Simulation summary

According to r2SCAN meta-GGA, MgGa12Al6 in R-3m has a calculated bandgap of 0.00 eV.

At the HSE06 hybrid DFT level, AuRb<sub>4</sub>ICl<sub>2</sub> in P2/m, monoclinic shows a calculated bandgap of 3.82 eV.

At the HSE06 hybrid DFT level, C20H40Ag2N2O6S8 in P-1 shows a calculated bandgap of 4.35 eV.

According to HSE06 hybrid DFT, Gd<sub>5</sub>La<sub>3</sub>O<sub>12</sub> in I2<sub>1</sub>2<sub>1</sub>2<sub>1</sub>, orthorhombic has a calculated bandgap of 5.15 eV.

At the HSE06 hybrid DFT level, CeNCl in R-3m shows a calculated bandgap of 2.19 eV.

According to HSE06 hybrid DFT, Na8CeO6 in R-3 has a calculated bandgap of 4.35 eV.

At the HSE06 hybrid DFT level, Tb<sub>2</sub>OS<sub>2</sub> in P2<sub>1</sub>/c, monoclinic (remark: 4f levels left out) shows a calculated bandgap of 3.49 eV.

At the HSE06 hybrid DFT level, ZnSr<sub>2</sub>P<sub>2</sub> in Cmc2<sub>1</sub>, orthorhombic shows a calculated bandgap of 1.54 eV.